Computed values

Formula	System	Theory	Remark	net Bader charge on the Ga atom [e]	Total net charge on the ligands (Bader) [e]	Distance the Ga atom is displaced outwards [Å]	Shortest Ga–surface bond length [Å]	no. of Ga-surface bonds left
amorphous GaF3 model	top Ga atom (originally bonded to 5 F) carrying 1 HCOO (the surface has 1 F fewer), surface area of 1.39 nm² per cell	r2SCAN+rVV10	one site of one small amorphous model	2.15	-0.61	0.24	1.87	3